{"compound": "orthorhombic B2Ca3N4", "space_group": "Cmce, no. 64", "method": "r²SCAN, of the electrons alone, at long wavelengths", "refractive index": 1.990, "birefringence": 0.036}
{"compound": "tetragonal UO2(SO4) (uranyl sulphate)", "space_group": "P4_122, no. 91", "method": "r²SCAN, of the electrons alone, at long wavelengths", "refractive index": 1.591, "birefringence": 0.018}
{"compound": "trigonal BiCu2S4Y", "space_group": "P3m1, no. 156", "method": "PBEsol, of the electrons alone", "refractive index": 3.714, "birefringence": 0.509}
{"compound": "triclinic bismuth orthoniobate", "method": "r²SCAN, of the electrons alone, at long wavelengths", "refractive index": 2.396, "birefringence": 0.121}
{"compound": "orthorhombic B2O6TaTl", "space_group": "Pmn2_1, no. 31", "method": "r²SCAN, of the electrons alone, at long wavelengths", "refractive index": 1.905, "birefringence": 0.023}
{"compound": "monoclinic Ga3Na3S4", "space_group": "C2/m, no. 12", "method": "r²SCAN, of the electrons alone, at long wavelengths", "refractive index": 2.377, "birefringence": 0.501}
{"compound": "hexagonal TlBiS2 (thallium bismuth disulfide)", "space_group": "P6_3/mmc, no. 194", "method": "r²SCAN, of the electrons alone, at long wavelengths", "refractive index": 3.496, "birefringence": 0.038}
{"compound": "tetragonal KO4VZn", "space_group": "I-4, no. 82", "method": "r²SCAN, of the electrons alone, at long wavelengths", "refractive index": 1.705, "birefringence": 0.005}
{"compound": "orthorhombic InN4NbTi", "space_group": "Ima2, no. 46", "method": "r²SCAN, of the electrons alone, at long wavelengths", "refractive index": 3.095, "birefringence": 0.119}
{"compound": "NaZrO(BO3)", "space_group": "Pnma", "method": "r²SCAN, of the electrons alone, at long wavelengths", "refractive index": 1.786, "birefringence": 0.290}
{"compound": "alpha-quartz-type aluminium orthophosphate", "method": "r²SCAN, of the electrons alone, at long wavelengths", "refractive index": 1.524, "birefringence": 0.009, "experiment": "refractive index 1.529 (berlinite, hexagonal, at 589 nm)"}
{"compound": "ilmenite sodium metaniobate", "method": "r²SCAN, of the electrons alone, at long wavelengths", "refractive index": 1.935, "birefringence": 0.385}